DFT results

Hf3 N4 Ti1 (R3̄m), S_{N} center (next to 6 Hf), 1/16 substitution by GGA-PBE -> density of states within about 0.4 eV of the Fermi level 0.337 states/eV per atom
C3 N1 Zr4 (R3̄m), S_{N} center, 1/4 substitution by PW91 -> density of states within about 0.4 eV of the Fermi level 0.194 states/eV per atom
Cu2 Ge2 La1 (I4/mmm), Au_{Cu} center, 1/10 substitution by r²SCAN -> density of states within about 0.4 eV of the Fermi level 0.262 states/eV per atom
NiAs-type AlP, (0001) biaxial strain, ε_∥ = -0.5% by PBE+D4 (remark: doubtful) -> density of states within about 0.4 eV of the Fermi level 0.168 states/eV per atom
L12 Cu₃Au (Pm3̄m), v_{Au}⁰ center, 32-site supercell by GGA-PBE -> density of states within about 0.4 eV of the Fermi level 0.313 states/eV per atom
LiB2C4 (Amm2), neutral B-on-Li antisite, 28-atom cell by WC -> density of states within about 0.4 eV of the Fermi level 0.113 states/eV per atom
Al1 Cu3 (P2₁/m), Zn_{Al} center, dopant: Zn, 25% by GGA-PBEsol -> density of states within about 0.4 eV of the Fermi level 0.276 states/eV per atom
Co6 Pd1 Pt1 Si8 (R3) by GGA-PBEsol -> density of states within about 0.4 eV of the Fermi level 0.365 states/eV per atom